Computed values

ωB97M-V/C-PCM//B3LYP-D4 predicts that the breaking of the Sn-O bond in a cluster model of SnO2, SnF3-OSn(OH)3, on reaction with HF in the aqueous phase (3 extra explicit H2O, [etchant] = 1 M, incoming ligand coordinates to the metal first) (remark: this method missed its lab check; the change with temperature is unreliable; the metal has fewer neighbors than in many solids, so may react far more easily than its film; the metal may hold too few waters; ωB97M-V's barriers on metals are below measured ones; forms with a further bridge, which can be much lower, were left out) has a log10 of the reaction rate per bond in 1/s from the Eyring equation at 80 °C with 1 M etchant of 1.9.
PBEsol on HSE06 geometries predicts that the V(As)–Zn(Ga) complex in gallium arsenide (GaAs) (charge +1, spin 1/2, about Cs symmetry, nucleus: Ga with 3 As at 2.45 to 2.46 Å, with the most spin) (remark: this charge is never the stable one; the isotropic part lacks core polarization) has a gallium-69 contact hyperfine constant of 593 MHz and a Ga-69 dipolar hyperfine constant A_dip (A∥ = A_iso + 2A_dip) of 57.6 MHz.
optB86b-vdW gives a bilayer of BiTeCl (Te-Bi-Cl from the bottom) in AbC AbC stacking (stacking written from the bottom layer up, anion sites capitalized) (remark: not checked against measurements) a VBM relative to the vacuum level above of -6.990 eV and a vacuum-aligned CBM (top-side vacuum reference) of -6.053 eV.
r2SCAN predicts that P at a vacancy trap on the Si sublattice of niobium disilicide (NbSi2) in #180 (P neighbouring 5 Nb and 7 Si, vacancy creation included, P from PH3 precursor giving off H2, Si removed to its elemental phase) (remark: not checked against measurements) has a solution energy without ZPE correction of -0.12 eV and a dissolution energy including zero-point vibrational energy of -0.31 eV.
r2SCAN ΔSCF on r2SCAN+rVV10 geometries predicts that a Cl atom (bonded to Mo; Cl-Mo 2.42 Å) of intact adsorbed MoO2Cl2 on InP(110) (clean surface) (coverage 0.68 × 10¹⁴ cm⁻²) (remark: its lab check passed, but had no case like this; less sure, as electrons probably drifted into a level that the hole pulls down) has a BE(Cl 2p3/2) relative to E_vac of the surface prior to adsorption (single-line experimental calibration) of 203.09 eV.
G0W0@ωB97X-D3(BJ)//ωB97X-D3(BJ) predicts that gaseous CHF2CHF2 (name: 1,1,2,2-tetrafluoroethane) (remark: not checked against measurements) has a binding energy of occupied level 10, counted from the highest, with levels of like energy grouped of 20.1 eV, a binding energy of occupied level 11, counted from the highest, with levels of like energy grouped of 20.1 eV, a binding energy of occupied level 12, counted from the highest, with levels of like energy grouped of 20.5 eV, a binding energy of occupied level 13, counted from the highest, with levels of like energy grouped of 23.1 eV, a binding energy of occupied level 14, counted from the highest, with levels of like energy grouped of 25.9 eV and a binding energy of occupied level 15, counted from the highest, with levels of like energy grouped of 38.4 eV.
r2SCAN-D4//ωB97X-D3(BJ) gives the metathesis reaction WBr5 + SiH2I2 → WBr4I + SiH2BrI in the gas phase (remark: not checked against measurements; strong spin-orbit coupling is left out) an enthalpy barrier at 298 K with respect to the free reactants on the doublet potential energy surface of 57.5 kJ mol⁻¹.
ωB97X-D3(BJ) gives the gas-phase oxidative addition Ir(C2H4)Cp + CH4 → IrH(C2H4)(CH3)Cp a TS entropy at 298 K and 1 bar relative to separated reactants (singlet pathway, step 2 of 2) of -146.3 J/(mol K) and a zero-point energy contribution to the transition-state enthalpy relative to the separated reactants (singlet pathway, step 2 of 2) of 4.6 kJ mol⁻¹.
PBEsol gives a 4-atom In cluster on θ-TaN(0001) with a full layer of NH in the sites of the next N (minimum-energy surface-parallel geometry) (remark: an idealized termination) a shortest In-In distance in the cluster of 3.08 Å, a shortest bond length to surface H of 2.37 Å, a cluster charge by Bader (QTAIM) partitioning of 1.90 e, a net Hirshfeld spin moment of the cluster of 0.0 μB and an energy to detach the cluster from the support with its shape held frozen (positive if bound) of 2.67 eV.
RPBE gives a single Ni adatom at a B step (with a triangular microfacet) of Au(111) (remark: the same calculation in r2SCAN+rVV10 missed its lab check on metal adatoms; the adatom is metastable, as it's lower once it enters or rearranges the surface) an E_ads at the step foot (vs. free atom, negative = bound) of -3.012 eV.
r2SCAN molecular dynamics predicts that a recoiling S atom in WS2 (2H polytype, bonded to 3 W, 150-atom cell at 0 K, at r2SCAN+rVV10's lattice, kicked along [-0.11 -0.89 1 -0.55], 104° from pointing at a bonded neighbour, on a line that passes 1.1 Å from the S atom 4.7 Å ahead, one trajectory after a recoil of 15.7 eV) has a time to peak potential energy of 108.1 fs, a PKA displacement at the potential energy maximum of 4.23 Å, a minimum S–S distance reached in the cell of 1.74 Å, a minimum S–W distance reached in the cell of 1.98 Å and a minimum W–W distance reached in the cell of 2.93 Å.
RPBE on rescaled r2SCAN geometries gives the point defect Cl(i) in tantalum disilicide (TaSi2) in #180 (additional low-lying site, Cl located 0.87 Å from the nearest unrelaxed Si position and adjacent to 5 Si and 2 Ta, host Si relaxed away from the lattice sites) (remark: not checked against measurements) an E − E_min, E_min being r2SCAN's most stable Cl site (6 Si and 2 Ta neighbours, host Si off its ideal sites), without zero-point correction of -0.01 eV.